Computed values

compound	case	theory	remark	result
amorphous ternary oxide containing indium and gallium in a mole ratio of 1 to 5	Ga atom (bonded to 4 O at 1.82 to 1.89 Å) (the 3rd highest in coupling of 4 such), quenched, defect-free, sample ID 4	LAK on r2SCAN geometries	such values missed their lab check; a learned potential made the glass; the sign means little, as η is near 1	⁷¹Ga quadrupole coupling constant (C_Q) 13.5 MHz
amorphous Ga2O3	Ga atom (bonded to 4 O; to 5 O without the defect; 2.55 Å from the defect) at an O vacancy holding one H (charge -1; as H on metal; the missing O was bonded to 3 Ga; nearest metals Ga at 1.9 Å, Ga at 1.9 Å, Ga at 2.0 Å, Ga at 2.6 Å and Ga at 3.2 Å)	LAK on r2SCAN geometries	such values missed their lab check; a learned potential made the glass; metals trap two of the electrons	⁷¹Ga quadrupole coupling constant (C_Q) 14.1 MHz
amorphous ternary oxide containing gallium and zinc in a mole ratio of 2 to 1	Ga atom (bonded to 5 O; to 4 O without the defect; 3.75 Å from the defect) at an O vacancy (charge +2; the missing O was bonded to 2 Ga and 1 Zn; nearest metals Ga at 1.9 Å, Ga at 2.2 Å, Zn at 2.5 Å, Ga at 3.4 Å and Ga at 3.5 Å)	r²SCAN	such values missed their lab check; a learned potential made the glass	⁷¹Ga quadrupole coupling constant (C_Q) -8.8 MHz; EFG tensor asymmetry 0.83
amorphous indium gallium zinc oxide with an atomic ratio of In:Ga:Zn = 3:1:1	Ga atom (bonded to 5 O; 3.36 Å from the defect) at an O vacancy holding one H (charge +1; as H on metal; the missing O was bonded to 3 In; nearest metals In at 2.0 Å, In at 2.1 Å, In at 2.3 Å, Zn at 2.8 Å and Ga at 3.3 Å)	HSE06 on r2SCAN geometries	such values missed their lab check; a learned potential made the glass; includes a lasting rearrangement of the glass	⁷¹Ga quadrupole coupling constant (C_Q) 10.9 MHz